Computed values

formula & symmetry & case & functional & remark & result & experiment \\
\hline
ScZrSn & #129 & - & r2SCAN & - & calculated VBM–CBM gap 0.00 eV & - \\
Ta7W5 & #123 & - & r2SCAN & - & E_f -0.09 eV per atom & - \\
MgV3O8 & #14 & - & r2SCAN+U & - & shear modulus 46 GPa; Young's modulus 120 GPa & - \\
Cs2Te & #62 & - & HSEsol & - & electronic contribution to the dielectric constant 3.85; min ω_opt(Γ) 19 cm-1; highest Γ-point phonon frequency including LO–TO splitting 109 cm-1 & - \\
3R-CuScO2 & - & temperature: 300, mass of: Cu, mass: 32.0 & Boltzmann equation in r2SCAN, with Cu's mass set to 32 & - & orientation-averaged phonon thermal conductivity at 300 K from the Boltzmann transport equation using r²SCAN and a modified mass for one element 26.33 W m-1 K-1; largest eigenvalue of κ_lat (r2SCAN, phonon BTE, T = 300 K, one element's mass altered) 33.26 W m-1 K-1; lattice thermal conductivity along the least conductive direction at 300 K (BTE, r2SCAN, one element's atomic mass modified) 22.86 W m-1 K-1; lattice thermal conductivity anisotropy κ_max/κ_min at 300 K with one element's mass changed (BTE, r2SCAN) 1.46; orientationally averaged lattice thermal conductivity κ_l at 300 K with monoisotopic elements and mass substitution on one species (Peierls–Boltzmann equation, r2SCAN) 26.63 W m-1 K-1; average phonon linewidth-to-frequency ratio at 300 K from the r2SCAN Boltzmann transport equation with the mass of one element modified 1.68 % & - \\
Sc2ZnN & Cmcm & - & r2SCAN & - & volumetric mass density 4.66 g/cc; energy relative to competing phases 56 meV per atom; density of states at the Fermi level 0.44 per eV per atom & - \\
Cu2GaBS4 & #82 & - & r2SCAN & - & ε_elec from r2SCAN 7.51 & - \\
GeSe2 & #137 & - & r2SCAN+rVV10 & - & E_f -0.27 eV per atom & GeSe2 (phase not stated): formation enthalpy = -90 kJ/mol (298 K) \\
orthorhombic perovskite PrGaO3 & - & - & r2SCAN+rVV10 & - & V/N 11.6 Å³/atom & - \\
La6Rh2Ag & #162 & - & isotropic Eliashberg theory in r2SCAN & - & isotropic Eliashberg T_c (r2SCAN, SOC-corrected where applicable) 3.0 K & - \\
CaNi(CO3)2 & #148 & - & r2SCAN+U & without scattering by spins & lattice thermal conductivity along the a axis at 300 K from the Boltzmann transport equation with r2SCAN+U 7.32 W m-1 K-1; r2SCAN+U phonon thermal conductivity in the b direction at 300 K from the Boltzmann transport equation 7.32 W m-1 K-1; lattice thermal conductivity along the c axis at 300 K (BTE, r2SCAN+U) 6.06 W m-1 K-1; largest eigenvalue of κ_lat (r2SCAN+U, phonon BTE, T = 300 K) 7.32 W m-1 K-1; average lattice thermal conductivity of the isotopically pure crystal at 300 K (BTE, r2SCAN+U) 6.94 W m-1 K-1 & - \\
KLuO2 (10-17) surface & #166 & - & r2SCAN & - & surface energy per unit area 0.79 J/m² & - \\
Sr4CaO5 & #87 & - & r2SCAN & - & first-step mass uptake from ice 15.3 % & - \\
BaCu3O4 & #65 & - & r2SCAN & - & E_f -1.31 eV per atom & - \\
LaIrIn2 & #57 & no spin & r2SCAN & - & V/N 23.4 Å³/atom & - \\
tetragonal ZrOS & - & - & r2SCAN+rVV10 & - & E_f -2.85 eV per atom & - \\